DFT results

At the DFT-r2SCAN level, a neutral V_O center in LuBi(BO3)2 (R-3) shows a change of the net moment by a vacancy of 0.00 μB.
According to r2SCAN+rVV10, a neutral V_Se center in Ca6Ga2As2Se5 (P6_3/mmc) has a change of the net moment by a vacancy of 0.00 μB.
At the r2SCAN+rVV10 level, a neutral V_Mg center in Mg3Se2S (C2) shows a change of the net moment by a vacancy of 2 μB.
At the DFT-r2SCAN level, a neutral Ti vacancy in Mg2Ti3O8 (P63mc) shows a change of the net moment by a vacancy of 2 μB.
According to DFT-r2SCAN, a neutral V_O center in Rb2Ta2WTeO12 (C2/m) has a change of the net moment by a vacancy of 0.00 μB.
According to DFT-r2SCAN, a neutral Sc vacancy in Sc4AlN3 (Cmcm) has a change of the net moment by a vacancy of -1.52 μB.
According to DFT-r2SCAN, a neutral V_Ga center in TaMo2Ga2B4 (Immm) has a change of the net moment by a vacancy of 0.00 μB.
According to DFT-r2SCAN, a neutral V_Ti center in Zr4Ti7SbO24 (P1) has a change of the net moment by a vacancy of 0.00 μB.
According to DFT-HSE06, a neutral O vacancy in TiAs2O7 (P21/c) has a change of the net moment by a vacancy of 0.00 μB.
At the DFT-r2SCAN level, a neutral V_Cd center in Ca2CdAs2 (Cmc2_1) shows a change of the net moment by a vacancy of 0.00 μB.
According to r2SCAN+rVV10, a neutral V_Bi center in K5TlBi4Se2S8 (R-3m) has a change of the net moment by a vacancy of 1 μB.
At the DFT-HSE06 level, a neutral V_O center in monoclinic lithium zirconium oxide (C2/c) shows a change of the net moment by a vacancy of 0.00 μB.
According to DFT-r2SCAN, a neutral V_Co center in ScCoRu (P4_122) has a change of the net moment by a vacancy of -1.6 μB.
According to DFT-r2SCAN, a neutral V_Se center in Ba8Bi3AsSe2 (P2_1/m) has a change of the net moment by a vacancy of 0.00 μB.
According to DFT-r2SCAN, a neutral V_O center in ZnGeO3 (zinc metagermanate) (C2/c) has a change of the net moment by a vacancy of 0.00 μB.
At the DFT-r2SCAN level, a neutral S vacancy in K12BaY13BiS25 (P1) shows a change of the net moment by a vacancy of 0.00 μB.